{"compound": "ZrGe3O8", "space_group": "P2/m", "method": "MACE-MPA-0 (machine-learned potential)", "formation enthalpy [eV per atom]": -2.15}
{"compound": "ordered In0.75Ga0.25Se", "space_group": "I422", "method": "SCAN", "remark": "doubtful: so small a gap may close between the k-points", "theoretical energy band gap [eV]": 0.04}
{"compound": "VNiSi", "space_group": "F-43m", "system": "on the lattice of TaNiSi", "method": "DFT (PBEsol)", "K0 [GPa]": 113}
{"compound": "Mg3ZnO4", "space_group": "R-3m", "method": "optB88-vdW", "elastic constant C33 [GPa]": 313.4, "elastic constant C44 [GPa]": 87.03, "polycrystalline Poisson's ratio ν (Hill average)": 0.221, "speed of sound (longitudinal, polycrystalline) [km/s]": 8.175, "polycrystalline transverse sound velocity [km/s]": 4.891, "Debye temperature derived from elastic moduli [K]": 754.4}
{"compound": "Al2 Mo1", "space_group": "I4/mmm", "method": "PET-OMat-S (machine-learned potential)", "remark": "doubtful: the cell is unstable against strain in DFT", "elastic constant C11 [GPa]": 117.8, "elastic constant C12 [GPa]": 219.2, "elastic constant C13 [GPa]": 99.98, "elastic constant C33 [GPa]": 224.2, "elastic constant C44 [GPa]": 90.94}
{"compound": "NbW", "space_group": "Cmmm", "system": "at 3 GPa", "method": "DFT (PBE)", "unit-cell parameter a [Å]": 3.216, "b-axis length [Å]": 4.536, "c [Å]": 4.585, "mass density [g/cc]": 13.74, "mean nearest-neighbor separation [Å]": 2.780, "shortest Nb–neighbor distance in the first coordination shell [Å]": 2.780}
{"compound": "MgCdZnO3", "space_group": "P3m1", "method": "DFT (r2SCAN)", "cell volume per atom [Å3/atom]": 13.3}
{"compound": "SiGe", "space_group": "Cm", "system": "at 2 GPa", "method": "GFN1-xTB (tight binding)", "theoretical minimum vertical band gap [eV]": 0.464}
{"compound": "In1 Li2 Ni1", "space_group": "F-43m", "system": "in the unit cell of Li2PdIn", "method": "DFT (PBE)", "density of states within about 0.2 eV of the Fermi energy [states/eV per atom]": 0.516, "avg. Fermi velocity vF [10⁵ m/s]": 6.244, "highest spin magnetic moment among all atomic sites [μB]": 0.000}
{"compound": "Ge2 Hf3", "space_group": "P4/mbm", "system": "-2% biaxial strain parallel to (110)", "method": "DFT (PBEsol)", "density of states within about 0.2 eV of the Fermi energy [states/eV per atom]": 0.664, "E_strain [meV atom⁻¹]": 12.63, "mean biaxial stress (tension positive) [GPa]": -5.547}
{"compound": "ordered NaTa0.5Nb0.5O3", "space_group": "R3", "method": "MACE-MPA-0 (machine-learned potential)", "remark": "without LO-TO splitting", "highest phonon wavenumber at q = 0 (without LO–TO splitting) [cm^-1]": 771}
{"compound": "Cs2Cd3N2S", "space_group": "P6/mmm", "method": "PET-OMat-S (machine-learned potential)", "cell volume per atom [Å3/atom]": 38.1}